Q: What does LDA give for a 2D form of vanadium(IV) selenide (on the lattice of VS2) (remark: without LO-TO splitting)?
A: The ω_max(Γ) is 416 cm⁻¹.

Q: What does LDA give for In2AuSn (P-3m1)?
A: The theoretical E_gap is 0.00 eV.